{"formula": "monoclinic ZrO2", "case": "substitutional Ni on the Zr site (Ni_{Zr}), charge +1, spin 1/2, about C1 symmetry, nucleus: Zr with 7 O at 2.03 to 2.47 Å, 2.47 Å from the atom with the most spin", "xc": "PBEsol on HSE06 geometries", "remark": "a lower, rearranged state exists", "net spin on the atom (in its Voronoi cell) [electrons]": -0.007}
{"formula": "hexagonal La2O3", "sg": "P-3m1, no. 164", "case": "complex of substitutional Hf on the La site and a La monovacancy (Hf_{La}–V_{La}), charge -1, spin 1/2, about C1 symmetry, nucleus: La with 7 O at 2.36 to 2.86 Å, 2.86 Å from the atom with the most spin", "xc": "r2SCAN on HSE06 geometries", "remark": "this charge is never the stable one; not fully relaxed", "net spin on the atom (in its Voronoi cell) [electrons]": -0.009}
{"formula": "cubic Y2O3", "case": "complex of substitutional F on the O site and substitutional F on the O site (F_{O}–F_{O}), charge -1, spin 1/2, about C1 symmetry, nucleus: Y with 6 O at 2.25 to 2.37 Å, 3.67 Å from the atom with the most spin", "xc": "HSE06 hybrid DFT", "net spin on the atom (in its Voronoi cell) [electrons]": 0.127, "net s spin on the atom (in its PAW sphere) [electrons]": 0.005, "net p spin on the atom (in its PAW sphere) [electrons]": 0.021, "net d spin on the atom (in its PAW sphere) [electrons]": 0.060, "net f spin on the atom (in its PAW sphere) [electrons]": 0.004}
{"formula": "m-HfO2", "case": "complex of substitutional Ba on the Hf site and substitutional W on the Hf site (Ba_{Hf}–W_{Hf}), charge +1, spin 1/2, about C1 symmetry, nucleus: Hf with 7 O at 1.97 to 2.62 Å, 2.25 Å from the atom with the most spin", "xc": "r2SCAN on HSE06 geometries", "remark": "a lower, rearranged state exists", "net spin on the atom (in its Voronoi cell) [electrons]": -0.013}
{"formula": "GaN", "case": "substitutional Mo on the Ga site (Mo_{Ga}), charge +2, spin 1/2, about Cs symmetry, nucleus: Mo with 4 N at 1.90 to 1.93 Å, part of the defect and with the most spin", "xc": "PBEsol on HSE06 geometries", "net spin on the atom (in its Voronoi cell) [electrons]": 0.685}
{"formula": "β-Si3N4", "sg": "P63/m, no. 176", "case": "substitutional Re on the Si site (Re_{Si}), charge 0, spin 1/2, about Cs symmetry, nucleus: Si with 4 N at 1.71 to 1.75 Å, 2.98 Å from the atom with the most spin, mean of 2 alike", "xc": "DD-PBE0 on HSE06 geometries", "net spin on the atom (in its Voronoi cell) [electrons]": 0.003}
{"formula": "InP", "case": "complex of substitutional C on the P site and a P monovacancy (C_{P}–V_{P}), charge +1, spin 1/2, about Cs symmetry, nucleus: In with 4 P at 2.55 to 2.58 Å, 4.1 Å from the atom with the most spin", "xc": "DD-PBE0 on HSE06 geometries", "remark": "this charge is never the stable one", "net spin on the atom (in its Voronoi cell) [electrons]": 0.009}
{"formula": "GaP", "case": "complex of substitutional N on the P site and a Ga monovacancy (N_{P}–V_{Ga}), charge -2, spin 1/2, about C1 symmetry, nucleus: P with 4 Ga at 2.36 to 2.41 Å, 3.96 Å from the atom with the most spin", "xc": "PBEsol on HSE06 geometries", "net spin on the atom (in its Voronoi cell) [electrons]": 0.041}
{"formula": "zinc-blende SiGe", "sg": "F-43m", "case": "Fe on Si's site, an ordered alloy, charge -1, spin 5/2, about Td symmetry, nucleus: Ge with 3 Si at 2.39 Å and 1 Fe at 2.43 Å, 2.43 Å from the atom with the most spin, mean of 4 alike", "xc": "HSE06 hybrid DFT", "remark": "the ground state is unsure", "net spin on the atom (in its Voronoi cell) [electrons]": 0.099, "net s spin on the atom (in its PAW sphere) [electrons]": 0.008, "net p spin on the atom (in its PAW sphere) [electrons]": 0.027, "net d spin on the atom (in its PAW sphere) [electrons]": 0.007}
{"formula": "Si", "case": "complex of a substitutional Se dopant and a Ni interstitial defect (Se_{Si}–Ni_{i}), charge +1, spin 1/2, about Cs symmetry, nucleus: Si with 3 Si at 2.33 to 2.34 Å and 1 Se at 2.49 Å, with the most spin", "xc": "HSE06 hybrid DFT", "remark": "probably depends on the cell's size", "net spin on the atom (in its Voronoi cell) [electrons]": 0.131, "net s spin on the atom (in its PAW sphere) [electrons]": 0.004, "net p spin on the atom (in its PAW sphere) [electrons]": 0.047}
{"formula": "4H-SiC", "sg": "P63mc, no. 186", "case": "complex of substitutional B on the C site and substitutional Cl on the C site (B_{C}–Cl_{C}), 4H polytype, charge +1, spin 1/2, on the hexagonal site of C and the quasi-cubic site of C, about Cs symmetry, nucleus: C with 4 Si at 1.83 to 1.91 Å, 1.83 Å from the atom with the most spin, mean of 2 alike", "xc": "r2SCAN on HSE06 geometries", "net spin on the atom (in its Voronoi cell) [electrons]": 0.031}
{"formula": "HfZrO4", "sg": "Pc", "case": "Ag on Hf's site, polar orthorhombic phase, Hf and Zr in alternate (001) planes, charge -2, spin 1/2, about C1 symmetry, nucleus: Hf with 7 O at 2.05 to 2.26 Å, 3.7 Å from the atom with the most spin", "xc": "DD-PBE0 on HSE06 geometries", "net spin on the atom (in its Voronoi cell) [electrons]": 0.002}
{"formula": "tetragonal rutile SnO2", "case": "complex of substitutional F on the O site and substitutional In on the Sn site (F_{O}–In_{Sn}), charge +1, spin 1/2, about Cs symmetry, nucleus: Sn with 5 O at 2.00 to 2.06 Å and 1 F at 2.17 Å, 3.91 Å from the atom with the most spin", "xc": "r2SCAN on HSE06 geometries", "net spin on the atom (in its Voronoi cell) [electrons]": -0.001}
{"formula": "zircon-type HfSiO4", "case": "complex of substitutional Al on the Si site and a Si antisite on the Hf site (Al_{Si}–Si_{Hf}), charge -2, spin 1/2, about C1 symmetry, nucleus: Hf with 8 O at 2.07 to 2.25 Å, 3.15 Å from the atom with the most spin", "xc": "HSE06 hybrid DFT", "net spin on the atom (in its Voronoi cell) [electrons]": 0.002, "net d spin on the atom (in its PAW sphere) [electrons]": 0.001}
{"formula": "theta-Al2O3", "case": "complex of substitutional Si on the Al site and substitutional Si on the Al site (Si_{Al}–Si_{Al}), charge -1, spin 1/2, on the Al site with 4 O at a mean 1.77 Å and the Al site with 6 O at a mean 1.93 Å, about Cs symmetry, nucleus: Si with 3 O at 1.67 to 1.70 Å and 1 Si at 2.23 Å, part of the defect and with the most spin", "xc": "HSE06 hybrid DFT", "remark": "this charge is never the stable one", "net spin on the atom (in its Voronoi cell) [electrons]": 0.228, "net s spin on the atom (in its PAW sphere) [electrons]": 0.010, "net p spin on the atom (in its PAW sphere) [electrons]": 0.040, "net d spin on the atom (in its PAW sphere) [electrons]": 0.031}
{"formula": "Ge", "case": "Sb–vacancy pair (Sb_{Ge}–V_{Ge}), at the measured lattice, charge 0, spin 1/2, about Cs symmetry, nucleus: Ge with 4 Ge at 2.45 to 2.47 Å, 2.47 Å from the atom with the most spin", "xc": "HSE06 hybrid DFT", "net spin on the atom (in its Voronoi cell) [electrons]": 0.045, "net s spin on the atom (in its PAW sphere) [electrons]": 0.002, "net p spin on the atom (in its PAW sphere) [electrons]": 0.017, "net d spin on the atom (in its PAW sphere) [electrons]": 0.003}